Task: estimate the LDA result for CdSnBr6 (P-3) (remark: doubtful: it includes the strain energy of another functional's geometry).
Answer: enthalpy of formation -0.9 eV atom⁻¹

Task: estimate the LDA result for Mg2Pt4B (Cmmm) (remark: doubtful: it includes the strain energy of another functional's geometry).
Answer: enthalpy of formation -0.6 eV atom⁻¹

Task: estimate the optPBE-vdW result for TiPtSi (P63mc).
Answer: enthalpy of formation -0.9 eV atom⁻¹

Q: What does r2SCAN give for CrHfF6 (I4/mmm) (moments aligned ferromagnetically)?
A: The enthalpy of formation is -3.6 eV atom⁻¹.

Task: estimate the r2SCAN result for ordered Sn0.25Ge0.75Se (I4/mmm).
Answer: enthalpy of formation -0.2 eV atom⁻¹

Q: What does r2SCAN give for LaPdCuGa (R3m)?
A: The enthalpy of formation is -0.6 eV atom⁻¹.

Q: What does r2SCAN+rVV10+SOC give for BaSrSbI (R3m)?
A: The enthalpy of formation is -1.7 eV atom⁻¹.

Task: estimate the MACE-MPA-0 (machine-learned potential) result for Ti2AlO5 (Cmcm).
Answer: enthalpy of formation -3.1 eV atom⁻¹

Q: What does SevenNet-0 (machine-learned potential) give for Ga7NP3As3 (R3m)?
A: The enthalpy of formation is -0.3 eV atom⁻¹.

Task: estimate the r2SCAN result for Pt3CoGe4 (Pm).
Answer: enthalpy of formation -0.4 eV atom⁻¹

Task: estimate the optPBE-vdW result for Hf3Zr3PtNi (R3).
Answer: enthalpy of formation -0.3 eV atom⁻¹

Task: estimate the rev-vdW-DF2 result for SiSeS (Pbcm) (ordered Pbcm structure with 67% unlike-atom pairs).
Answer: enthalpy of formation -0.5 eV atom⁻¹

Task: estimate the r2SCAN result for Cu3Fe7Ni2Pd2 (P4mm) (remark: doubtful: it includes the strain energy of another functional's geometry).
Answer: enthalpy of formation 0.0 eV atom⁻¹

Task: estimate the r2SCAN result for TaIrNi2 (P4/mmm).
Answer: enthalpy of formation -0.5 eV atom⁻¹

Q: What does BEEF-vdW give for Ni5Cu2Al7 (Cmmm) (remark: doubtful: it includes the strain energy of another functional's geometry)?
A: The enthalpy of formation is -0.5 eV atom⁻¹.

Task: estimate the PET-OMat-S (machine-learned potential) result for BaFeN3 (Pmc21).
Answer: enthalpy of formation -0.4 eV atom⁻¹

Q: What does HSE06 give for LaYSi2O7 (C2/m) (ordered C2 structure with 67% unlike-atom pairs)?
A: The enthalpy of formation is -3.4 eV atom⁻¹.

Task: estimate the MACE-MPA-0 (machine-learned potential) result for C3H9Br2IO (C2/c).
Answer: enthalpy of formation -0.4 eV atom⁻¹

Q: What does GAM give for LiCa5Hg5Sn (Imm2) (remark: doubtful: it includes the strain energy of another functional's geometry)?
A: The enthalpy of formation is -0.2 eV atom⁻¹.

Task: estimate the N12 result for Ba2IrPdIn4 (Amm2) (remark: doubtful: it includes the strain energy of another functional's geometry).
Answer: enthalpy of formation -0.4 eV atom⁻¹

Task: estimate the LDA result for MnFePtNi5 (Amm2) (remark: doubtful: it includes the strain energy of another functional's geometry).
Answer: enthalpy of formation 0.0 eV atom⁻¹

Task: estimate the vdW-DF result for Ag2GeSSe2 (Cmc21) (remark: doubtful: it includes the strain energy of another functional's geometry).
Answer: enthalpy of formation -0.2 eV atom⁻¹

Task: estimate the r2SCAN result for FeRu2Co2Pt4 (Cm).
Answer: enthalpy of formation 0.0 eV atom⁻¹

Q: What does HSE06 give for Pt2Au3 (I4/mmm)?
A: The enthalpy of formation is 0.0 eV atom⁻¹.

Task: estimate the PBEsol result for IrCu4Al5 (P4/mmm).
Answer: enthalpy of formation -0.3 eV atom⁻¹

Q: What does TM give for NbSn2 (P6422) (remark: doubtful: it includes the strain energy of another functional's geometry)?
A: The enthalpy of formation is -0.3 eV atom⁻¹.

Q: What does SevenNet-l3i5+D3(BJ) (machine-learned potential) give for BaYLiSSe2 (Cmcm)?
A: The enthalpy of formation is -2.0 eV atom⁻¹.

Task: estimate the PET-MAD-S 1.6 (machine-learned potential) result for Ag2AlGaSSe3 (P1).
Answer: enthalpy of formation -0.7 eV atom⁻¹

Q: What does PBEsol give for MnNi3Cu3 (I4mm)?
A: The enthalpy of formation is 0.1 eV atom⁻¹.

Task: estimate the RPA@r2SCAN result for MgZrIrAl (F-43m).
Answer: enthalpy of formation -0.7 eV atom⁻¹

Task: estimate the r2SCAN result for Hg2SeTe (Cm).
Answer: enthalpy of formation -0.2 eV atom⁻¹

Q: What does MACE-MPA-0 (machine-learned potential) give for In3Sc2P5 (R-3m)?
A: The enthalpy of formation is -0.5 eV atom⁻¹.